Computed values

When an H atom (of a hydroxyl; nearest O at 0.974 and 2.02 Å; its O has Ga at 1.96 Å (which has 5 O), Ga at 1.97 Å (5 O)) at interstitial H (charge -1; as a hydroxyl; nearest metals Ga at 2.4 Å, Ga at 2.5 Å, Ga at 2.5 Å, Ga at 2.7 Å and Ga at 2.9 Å) in a-GaZnO (Ga:Zn = 5:1) is calculated with DFT-r2SCAN (remark: such values missed their lab check, which had only other elements; a learned potential made the glass; metals trap two of the electrons; includes a lasting rearrangement of the glass), the quadrupole coupling C_Q of ²H is 0.262 MHz and the field-gradient asymmetry η is 0.04.
When an H atom (of a hydroxyl; nearest O at 0.968 and 2.40 Å; its O has In at 2.09 Å (which has 5 O), In at 2.18 Å (5 O)) at interstitial H (charge +1; as a hydroxyl; nearest metals In at 2.5 Å, In at 2.6 Å, Ga at 2.9 Å, In at 3.2 Å and In at 3.5 Å) in amorphous InGaZnO4 of low density (5.53 g/cm³) is calculated with LAK on r2SCAN geometries (remark: such values missed their lab check, which had only other elements; a learned potential made the glass), the quadrupole coupling C_Q of ²H is 0.295 MHz and the field-gradient asymmetry η is 0.09.
When an H atom (of a hydroxyl; nearest O at 0.973 and 1.98 Å; its O has Zn at 1.91 Å (which has 4 O), In at 2.18 Å (6 O)) at interstitial H (charge +1; as a hydroxyl; nearest metals Zn at 2.4 Å, Ga at 2.6 Å, In at 2.7 Å, Ga at 2.9 Å and Ga at 3.3 Å) in amorphous multicomponent oxide with In, Ga and Zn cations in a mole ratio of 1:4:1 is calculated with DFT-r2SCAN (remark: such values missed their lab check, which had only other elements; a learned potential made the glass), the quadrupole coupling C_Q of ²H is 0.271 MHz and the field-gradient asymmetry η is 0.04.
We ran LAK on r2SCAN geometries on an H atom (of a hydroxyl; nearest O at 0.972 and 2.47 Å; its O has Zn at 2.02 Å (which has 4 O), In at 2.12 Å (5 O), In at 2.37 Å (6 O); H at 1.73 Å) at two interstitial H from a split H2 (charge 0; as one H on metal and a hydroxyl; the metals nearest to either H are Zn at 1.7 Å, Zn at 1.8 Å, In at 2.7 Å, Zn at 2.7 Å and Zn at 2.7 Å) in amorphous multicomponent oxide with In, Ga and Zn cations in a mole ratio of 5:1:6 (remark: such values missed their lab check, which had only other elements; a learned potential made the glass) and found that its quadrupole coupling C_Q of ²H is 0.279 MHz and its field-gradient asymmetry η is 0.01.
We ran LAK on r2SCAN geometries on an H atom (of a hydroxyl; nearest O at 1.006 and 1.54 Å; its O has Ga at 1.83 Å (which has 4 O), Ga at 1.94 Å (4 O)) at interstitial H (charge +1; as a hydroxyl; nearest metals Ga at 2.3 Å, Ga at 2.4 Å, Ga at 2.4 Å, Ga at 2.5 Å and Ga at 2.9 Å) in glassy Ga2O3 (remark: such values missed their lab check, which had only other elements; a learned potential made the glass) and found that its quadrupole coupling C_Q of ²H is 0.165 MHz and its field-gradient asymmetry η is 0.20.
We ran HSE06 on r2SCAN geometries on an H atom (of a hydroxyl; nearest O at 0.979 and 1.86 Å; its O has In at 2.07 Å (which has 6 O), In at 2.17 Å (5 O)) at interstitial H (charge +1; as a hydroxyl; nearest metals In at 2.5 Å, In at 2.5 Å, In at 2.7 Å, Zn at 3.0 Å and In at 3.3 Å) in amorphous In-Ga-Zn oxide (In:Ga:Zn = 2:1:2) (remark: such values missed their lab check, which had only other elements; a learned potential made the glass) and found that its quadrupole coupling C_Q of ²H is 0.250 MHz and its field-gradient asymmetry η is 0.05.
We ran LAK on r2SCAN geometries on an H atom (of a hydroxyl; nearest O at 1.027 and 1.45 Å; its O has Zn at 1.91 Å (which has 4 O), Zn at 2.03 Å (4 O), Zn at 2.19 Å (5 O)) at interstitial H (charge -1; as a hydroxyl; nearest metals Zn at 2.2 Å, Zn at 2.4 Å, Zn at 2.5 Å, Zn at 2.6 Å and Zn at 2.7 Å) in a-GaZnO (Ga:Zn = 1:2) (remark: such values missed their lab check, which had only other elements; a learned potential made the glass; metals trap two of the electrons, and in HSE06 such forms are almost never as stable as charge +1; includes a lasting rearrangement of the glass) and found that its quadrupole coupling C_Q of ²H is 0.128 MHz and its field-gradient asymmetry η is 0.18.
When an H atom (neighbours Zn at 1.82 Å (which has 3 O), In at 2.05 Å (5 O); nearest O at 2.47 and 2.51 Å) at an O vacancy with one H 2.5 Å away (charge -1; as H on metal; the missing O was bonded to 2 In, 1 Ga and 1 Zn; the metals nearest to the vacant site are In at 1.6 Å, Ga at 1.7 Å, Zn at 2.3 Å, In at 2.6 Å and In at 3.5 Å) in amorphous multicomponent oxide with In, Ga and Zn cations in a mole ratio of 2:3:1 is calculated with HSE06 on r2SCAN geometries (remark: such values missed their lab check, which had only other elements; a learned potential made the glass; metals trap two of the electrons, and in HSE06 such forms are almost never as stable as charge +1), the quadrupole coupling C_Q of ²H is 0.036 MHz and the field-gradient asymmetry η is 0.56.
When an H atom (neighbours In at 1.80 Å (which has 5 O), In at 2.11 Å (6 O); nearest O at 2.49 and 2.52 Å) at an O vacancy with one H 2.3 Å away (charge -1; as H on metal; the missing O was bonded to 1 In and 3 Ga; the metals nearest to the vacant site are Ga at 1.6 Å, Ga at 1.7 Å, Ga at 2.3 Å, In at 2.7 Å and Ga at 3.3 Å) in a-InGaO (In:Ga = 1:2) is calculated with LAK on r2SCAN geometries (remark: such values missed their lab check, which had only other elements; a learned potential made the glass; metals trap two of the electrons, and in HSE06 such forms are almost never as stable as charge +1), the quadrupole coupling C_Q of ²H is 0.049 MHz and the field-gradient asymmetry η is 0.41.
When an H atom (of a hydroxyl; nearest O at 0.973 and 2.26 Å; its O has In at 2.18 Å (which has 5 O), In at 2.30 Å (6 O), In at 2.31 Å (5 O); H at 2.28 Å) at an O vacancy holding two H (charge +2; as one H on metal and a hydroxyl; the missing O was bonded to 1 In, 2 Ga and 1 Zn; nearest metals Ga at 1.7 Å, Zn at 2.0 Å, In at 2.2 Å, Ga at 2.9 Å and In at 3.8 Å) in amorphous multicomponent oxide with In, Ga and Zn cations in a mole ratio of 2:1:1 is calculated with LAK on r2SCAN geometries (remark: such values missed their lab check, which had only other elements; a learned potential made the glass), the quadrupole coupling C_Q of ²H is 0.275 MHz and the field-gradient asymmetry η is 0.03.
When an H atom (neighbours Zn at 1.69 Å (which has 2 O), Zn at 1.82 Å (3 O); nearest O at 2.54 and 2.58 Å) at an O vacancy with one H 2.2 Å away (charge -1; as H on metal; the missing O was bonded to 1 In, 1 Ga and 2 Zn; the metals nearest to the vacant site are Zn at 1.4 Å, Ga at 1.5 Å, Zn at 2.0 Å, In at 2.4 Å and Zn at 3.4 Å) in amorphous multicomponent oxide with In, Ga and Zn cations in a mole ratio of 4:2:3 is calculated with LAK on r2SCAN geometries (remark: such values missed their lab check, which had only other elements; a learned potential made the glass; it may ionize in a larger cell; metals trap two of the electrons, and in HSE06 such forms are almost never as stable as charge +1; the sign means little, as η is near 1), the quadrupole coupling C_Q of ²H is 0.031 MHz and the field-gradient asymmetry η is 0.91.
We ran DFT-r2SCAN on an H atom (of a hydroxyl; nearest O at 1.031 and 1.44 Å; its O has Zn at 2.01 Å (which has 4 O), Zn at 2.13 Å (4 O), In at 2.28 Å (5 O)) at interstitial H (charge -1; as a hydroxyl; nearest metals Zn at 2.3 Å, In at 2.5 Å, Zn at 2.5 Å, In at 2.7 Å and In at 3.0 Å) in amorphous In-Ga-Zn oxide (In:Ga:Zn = 3:1:1) (remark: such values missed their lab check, which had only other elements; a learned potential made the glass; metals trap two of the electrons, and in HSE06 such forms are almost never as stable as charge +1) and found that its quadrupole coupling C_Q of ²H is 0.134 MHz and its field-gradient asymmetry η is 0.12.
We ran DFT-r2SCAN on an H atom (neighbours In at 1.76 Å (which has 5 O); nearest O at 2.65 and 2.67 Å) at interstitial H (charge -1; as H on metal; nearest metals In at 1.8 Å, Ga at 2.9 Å, Ga at 3.0 Å, Ga at 3.2 Å and Ga at 3.3 Å) in amorphous In-Ga oxide (In:Ga = 1:1) (remark: such values missed their lab check, which had only other elements; a learned potential made the glass; usually not the lowest form at this charge) and found that its quadrupole coupling C_Q of ²H is 0.055 MHz and its field-gradient asymmetry η is 0.10.
We ran LAK on r2SCAN geometries on an H atom (neighbours In at 1.80 Å (which has 4 O), In at 2.12 Å (5 O); nearest O at 2.27 and 2.66 Å) at an O vacancy with one H 3.1 Å away (charge -1; as H on metal; the missing O was bonded to 4 In; the metals nearest to the vacant site are In at 1.7 Å, In at 1.9 Å, In at 2.2 Å, In at 3.1 Å and In at 3.7 Å) in amorphous multicomponent oxide with In, Ga and Zn cations in a mole ratio of 10:1:1 (remark: such values missed their lab check, which had only other elements; a learned potential made the glass; it may ionize in a larger cell; metals trap two of the electrons, and in HSE06 such forms are almost never as stable as charge +1) and found that its quadrupole coupling C_Q of ²H is 0.067 MHz and its field-gradient asymmetry η is 0.10.
When an H atom (neighbours In at 1.84 Å (which has 5 O), In at 2.00 Å (4 O); nearest O at 2.65 and 2.71 Å) at an O vacancy holding two H (charge 0; as two H on metals; the missing O was bonded to 2 In and 2 Zn; nearest metals Zn at 1.9 Å, In at 2.4 Å, Zn at 2.6 Å, In at 2.8 Å and Zn at 3.0 Å) in a-InZnO (In:Zn = 1:2) is calculated with DFT-r2SCAN (remark: such values missed their lab check, which had only other elements; a learned potential made the glass), the quadrupole coupling C_Q of ²H is 0.063 MHz and the field-gradient asymmetry η is 0.12.
When an H atom (neighbours In at 1.95 Å (which has 5 O), In at 2.07 Å (5 O); nearest O at 2.81 and 2.94 Å) at an O vacancy holding one H (charge -1; as H on metal; the missing O was bonded to 3 In; nearest metals In at 2.1 Å, In at 2.2 Å, In at 2.3 Å, Zn at 3.1 Å and Zn at 3.2 Å) in a-InZnO (In:Zn = 1:1) is calculated with LAK on r2SCAN geometries (remark: such values missed their lab check, which had only other elements; a learned potential made the glass; it may ionize in a larger cell; metals trap two of the electrons, and in HSE06 such forms are almost never as stable as charge +1), the quadrupole coupling C_Q of ²H is 0.052 MHz and the field-gradient asymmetry η is 0.08.
We ran LAK on r2SCAN geometries on an H atom (neighbours Ga at 1.61 Å (which has 3 O), In at 2.00 Å (5 O); nearest O at 2.59 and 2.68 Å) at an O vacancy holding one H (charge +1; as H on metal; the missing O was bonded to 1 In and 2 Ga; nearest metals Ga at 1.9 Å, In at 2.1 Å, Ga at 2.4 Å, Zn at 2.8 Å and In at 3.6 Å) in amorphous multicomponent oxide with In, Ga and Zn cations in a mole ratio of 1:2:1 (remark: such values missed their lab check, which had only other elements; a learned potential made the glass) and found that its quadrupole coupling C_Q of ²H is 0.078 MHz and its field-gradient asymmetry η is 0.32.
When an H atom (neighbours Zn at 1.63 Å (which has 3 O), Zn at 1.68 Å (4 O); nearest O at 2.49 and 2.75 Å) at an O vacancy holding two H (charge 0; as two H on metals; the missing O was bonded to 4 Zn; nearest metals Zn at 1.9 Å, Zn at 1.9 Å, Zn at 2.3 Å, Zn at 2.4 Å and Zn at 3.1 Å) in a-InZnO (In:Zn = 1:5) is calculated with HSE06 on r2SCAN geometries (remark: such values missed their lab check, which had only other elements; a learned potential made the glass), the quadrupole coupling C_Q of ²H is 0.093 MHz and the field-gradient asymmetry η is 0.09.
We ran DFT-r2SCAN on an H atom (of a hydroxyl; nearest O at 0.968 and 2.75 Å; its O has Zn at 2.20 Å (which has 4 O), In at 2.24 Å (6 O), In at 2.26 Å (5 O)) at interstitial H (charge -1; as a hydroxyl; nearest metals In at 2.6 Å, Zn at 2.6 Å, In at 2.7 Å, Ga at 2.8 Å and Ga at 3.0 Å) in amorphous In-Ga-Zn oxide (In:Ga:Zn = 3:2:1) (remark: such values missed their lab check, which had only other elements; a learned potential made the glass; it may ionize in a larger cell; metals trap two of the electrons, and in HSE06 such forms are almost never as stable as charge +1) and found that its quadrupole coupling C_Q of ²H is 0.302 MHz and its field-gradient asymmetry η is 0.04.
We ran HSE06 on r2SCAN geometries on an H atom (neighbours In at 1.89 Å (which has 5 O), In at 2.29 Å (5 O); nearest O at 2.45 and 2.60 Å) at interstitial H (charge -1; as H on metal; nearest metals In at 1.9 Å, In at 2.3 Å, Ga at 3.0 Å, Ga at 3.1 Å and In at 3.2 Å) in a-InGaO (In:Ga = 2:1) (remark: such values missed their lab check, which had only other elements; a learned potential made the glass; usually not the lowest form at this charge) and found that its quadrupole coupling C_Q of ²H is 0.046 MHz and its field-gradient asymmetry η is 0.11.
We ran DFT-r2SCAN on an H atom (of a hydroxyl; nearest O at 0.973 and 2.02 Å; its O has In at 2.10 Å (which has 6 O), In at 2.27 Å (6 O), In at 2.48 Å (7 O)) at interstitial H (charge +1; as a hydroxyl; nearest metals In at 2.4 Å, In at 2.4 Å, In at 2.5 Å, In at 2.7 Å and In at 3.5 Å) in glassy In2O3 (remark: such values missed their lab check, which had only other elements; a learned potential made the glass; the structure isn't a minimum in HSE06) and found that its quadrupole coupling C_Q of ²H is 0.272 MHz and its field-gradient asymmetry η is 0.04.
We ran DFT-r2SCAN on an H atom (of a hydroxyl; nearest O at 0.974 and 2.10 Å; its O has Zn at 2.16 Å (which has 4 O), Zn at 2.19 Å (4 O), Zn at 2.19 Å (4 O)) at interstitial H (charge -1; as a hydroxyl; nearest metals Zn at 2.3 Å, Zn at 2.5 Å, Zn at 2.8 Å, Zn at 3.0 Å and Zn at 3.4 Å) in amorphous Ga-Zn oxide (Ga:Zn = 1:5) (remark: such values missed their lab check, which had only other elements; a learned potential made the glass; metals trap two of the electrons, and in HSE06 such forms are almost never as stable as charge +1; includes a lasting rearrangement of the glass) and found that its quadrupole coupling C_Q of ²H is 0.278 MHz and its field-gradient asymmetry η is 0.02.
We ran HSE06 on r2SCAN geometries on an H atom (of a hydroxyl; nearest O at 1.023 and 1.52 Å; its O has Zn at 2.12 Å (which has 4 O), In at 2.13 Å (5 O), In at 2.25 Å (6 O)) at interstitial H (charge +1; as a hydroxyl; nearest metals In at 2.6 Å, In at 2.7 Å, In at 2.7 Å, Zn at 2.8 Å and In at 2.9 Å) in amorphous In-Zn oxide (In:Zn = 2:1) (remark: such values missed their lab check, which had only other elements; a learned potential made the glass; includes a lasting rearrangement of the glass) and found that its quadrupole coupling C_Q of ²H is 0.143 MHz and its field-gradient asymmetry η is 0.02.
When an H atom (neighbours Zn at 1.68 Å (which has 3 O), In at 1.91 Å (5 O); nearest O at 2.59 and 2.82 Å) at an O vacancy holding one H (charge -1; as H on metal; the missing O was bonded to 2 In and 2 Zn; nearest metals Zn at 1.9 Å, In at 2.1 Å, Zn at 2.7 Å, In at 3.0 Å and Ga at 3.2 Å) in amorphous multicomponent oxide with In, Ga and Zn cations in a mole ratio of 1:1:2 is calculated with DFT-r2SCAN (remark: such values missed their lab check, which had only other elements; a learned potential made the glass; metals trap two of the electrons, and in HSE06 such forms are almost never as stable as charge +1), the quadrupole coupling C_Q of ²H is 0.057 MHz and the field-gradient asymmetry η is 0.42.
We ran HSE06 on r2SCAN geometries on an H atom (neighbours In at 1.79 Å (which has 4 O), In at 2.08 Å (5 O); nearest O at 2.77 and 2.84 Å) at an O vacancy holding two H (charge +2; as one H on metal and a hydroxyl; the missing O was bonded to 2 In, 1 Ga and 1 Zn; nearest metals In at 2.2 Å, Zn at 2.2 Å, In at 2.3 Å, Ga at 2.3 Å and In at 3.4 Å) in amorphous multicomponent oxide with In, Ga and Zn cations in a mole ratio of 5:1:3 (remark: such values missed their lab check, which had only other elements; a learned potential made the glass) and found that its quadrupole coupling C_Q of ²H is 0.063 MHz and its field-gradient asymmetry η is 0.11.